DFT results

Task: estimate the r2SCAN result for a Ga dangling bond (backed by two As and one O) near the interface of Al2O3 on cation-terminated In0.5Ga0.5As(001) (0.5 Å into the In0.5Ga0.5As from interface 1, the upper cation-terminated (001) face of In0.5Ga0.5As against Al2O3, total charge 0, reaction: among the atoms of Ga• + NH3, a step that breaks N-H and forms Ga-H and Al-O) (remark: one path at one site in one model; not checked against measurements).
Answer: initial-state energy relative to the isolated neutral dangling bond and gas-phase NH3 -0.49 eV